Q: What does r2SCAN give for rhombohedral TcTiPb$_{2}$O$_{6}$ [R$\bar{3}$, rhombohedral]?
A: The atomic volume is 12.4 A^3/atom.